Computed values

HSE gives V_O defect in amorphous In-Ta oxide, In/Ta = 5/1 (O coordination 3 In + 1 Ta, mean of 3 sites) (remark: a learned potential made the glass; not checked against measurements) a lowest single-hop vacancy migration barrier, charge +2 of 0.47 eV.

HSE06 (relaxed in HSE06) predicts that interstitial oxygen in amorphous indium gallium zinc oxide (In:Ga:Zn = 2:3:1) (site-averaged value) (remark: a learned potential made the glass; not checked against measurements; it may sooner change its charge at most sites; a lower hop is often missed) has a lowest single-hop barrier (charge 0, the O-O bond passes to another pair of O) of 1.42 eV.

DD-PBE0 predicts that F on O's site in amorphous In-Ga-Zn oxide (In:Ga:Zn = 1:3:2) (mean over sites) (remark: a learned potential made the glass; not checked against measurements; a lower hop is often missed; one hop doesn't show how mobile it is; the sites that gave a value needn't be typical) has a smallest single-hop migration energy barrier for F at charge +1 of 1.65 eV.

HSE gives oxygen interstitial defect in a-In-Zn-O, In/Zn = 1/5 (site-averaged value) (remark: a learned potential made the glass; not checked against measurements; it may sooner change its charge at most sites; a lower hop is often missed) a lowest single-hop barrier (charge -2, the spare oxide ion moves on) of 1.14 eV and a lowest single-hop barrier (charge 0, the O-O bond passes to another pair of O) of 1.39 eV.

HSE predicts that O_i in amorphous Ga$_{2}$O$_{3}$ (site-averaged value) (remark: a learned potential made the glass; not checked against measurements; it may sooner change its charge at most sites; a lower hop is often missed) has a lowest single-hop barrier (charge 0, the O-O bond passes to another pair of O) of 1.48 eV.

r²SCAN gives oxygen vacancy in amorphous Ga–Sn–Zn–O (Ga:Sn:Zn = 1:2:4) (site-averaged value) (remark: a learned potential made the glass; not checked against measurements) a lowest single-hop vacancy migration barrier, charge +2 of 0.64 eV.

DD-PBE0 predicts that hydrogen interstitial defect in a-In-Al-O, In/Al = 2/1 (site-averaged value) (remark: a learned potential made the glass; not checked against measurements) has a lowest barrier for a single proton hop to another O in the +1 charge state of 0.70 eV.

HSE06 (relaxed in HSE06) predicts that interstitial H in amorphous Ga-Sn oxide (Ga:Sn = 1:1) (mean over sites) (remark: a learned potential made the glass; not checked against measurements; in r2SCAN it would probably ionise first at some sites) has a lowest barrier for a single H hop between metal atoms, charge state -1 of 1.16 eV.

HSE gives hydrogen interstitial defect in a-In-Zn-O, In/Zn = 1/3 (mean of 3 sites, each with 3 Zn nearest neighbours) (remark: a learned potential made the glass; not checked against measurements; in r2SCAN it would probably ionise first at some sites; a larger cell would probably lower r2SCAN's barrier at some sites) a lowest barrier for a single H hop between metal atoms, charge state -1 of 0.49 eV.

r²SCAN gives low-density a-InGaZnO$_{4}$ (4.75 g/cm³) with interstitial F (site-averaged value) (remark: a learned potential made the glass; not checked against measurements; a lower hop is often missed; one hop doesn't show how mobile it is) a smallest single-hop migration energy barrier for F at charge -1 of 0.88 eV.

HSE predicts that substitutional hydrogen on an oxygen site, H_O, in amorphous indium aluminum zinc oxide (In:Al:Zn = 3:1:2) (site-averaged value) (remark: a learned potential made the glass; not checked against measurements; in r2SCAN it would probably ionise first at some sites) has a lowest barrier for a single H hop between metal atoms, charge state +1 of 1.35 eV and a minimum barrier for a single hop converting M–H to hydroxyl, q = +1 of 1.00 eV.

HISS gives H_i in amorphous SnO$_{2}$ (site-averaged value) (remark: a learned potential made the glass; not checked against measurements) a lowest barrier for a single proton hop to another O in the +1 charge state of 0.66 eV.

DD-PBE0 gives interstitial oxygen in amorphous indium gallium zinc oxide (In:Ga:Zn = 4:1:1) (site-averaged value) (remark: a learned potential made the glass; not checked against measurements; it may sooner change its charge at most sites; a lower hop is often missed) a lowest single-hop barrier (charge -2, the spare oxide ion moves on) of 0.98 eV and a lowest single-hop barrier (charge 0, the O-O bond passes to another pair of O) of 1.43 eV.

HSE06 (relaxed in HSE06) predicts that the O$_{2}$ interstitial in amorphous Ga-Zn oxide with a cation ratio of Ga:Zn = 1:2 (mean over sites next to voids) (remark: a learned potential made the glass; not checked against measurements; it may sooner change its charge at most sites; a lower hop is often missed; one hop doesn't show how mobile it is; the sites that gave a value needn't be typical) has a lowest E$_{m}$ (single O$_{2}$ hop, q = 0) of 1.51 eV.

DD-PBE0 predicts that fluorine interstitial defect in a-In-Ga-O, In/Ga = 1/5 (site-averaged value) (remark: a learned potential made the glass; not checked against measurements; a lower hop is often missed; one hop doesn't show how mobile it is) has a smallest single-hop migration energy barrier for F at charge -1 of 0.91 eV.

DD-PBE0 gives O-site Cl in amorphous In-Ga mixed oxide ([In]:[Ga] = 3:1) (site-averaged value) (remark: a learned potential made the glass; not checked against measurements; a lower hop is often missed; one hop doesn't show how mobile it is) a smallest single-hop migration energy barrier for Cl at charge +1 of 1.29 eV.